Simulation summary

Q: What does r²SCAN+rVV10 give for tBuNH2 adsorbed on bare Co(0001) (coverage 1.19 per nm², intact)?
A: The energy cost of deforming the surface to its adsorbed geometry is 0.15 eV, the adsorbate contribution to the deformation energy is 0.05 eV, the E_int between the deformed adsorbate and surface is -1.47 eV and the nonlocal vdW term of the adsorption energy is -0.44 eV.

Task: estimate the r²SCAN+rVV10 result for NH on hydroxylated α-Al2O3(0001) with 15.3 bridging OH per nm² (adsorbed as the whole molecule, 0.73 per square nanometre) (remark: at best metastable, as a reacted form is lower in r2SCAN+rVV10).
Answer: energy cost of deforming the surface to its adsorbed geometry 0.53 eV, adsorbate contribution to the deformation energy 0.01 eV, E_int between the deformed adsorbate and surface -1.03 eV, nonlocal vdW term of the adsorption energy -0.13 eV, change in zero-point energy upon adsorption 0.19 eV and largest harmonic wavenumber of the adsorbed species 3411 cm-1

Task: estimate the r²SCAN+rVV10 result for SiMe3(NMe2) adsorbed on a free monolayer of h-BN (adsorbed as the whole molecule, 0.74 per square nanometre).
Answer: energy cost of deforming the surface to its adsorbed geometry 0.00 eV, adsorbate contribution to the deformation energy 0.01 eV, E_int between the deformed adsorbate and surface -0.51 eV and nonlocal vdW term of the adsorption energy -0.34 eV

Q: What does r²SCAN+rVV10 give for atomic Cl adsorbed on amorphous Si3N4 with 4.3 F and 4.3 NH per nm² (surface concentration 0.86E14 cm-2) (remark: one small patch, and a learned potential made the glass; the surface is metastable, as it has a lower form; a bond of the surface opens)?
A: The energy cost of deforming the surface to its adsorbed geometry is 3.25 eV, the E_int between the deformed adsorbate and surface is -5.50 eV, the nonlocal vdW term of the adsorption energy is -0.07 eV, the change in zero-point energy upon adsorption is 0.04 eV and the largest harmonic wavenumber of the adsorbed species is 611 cm-1.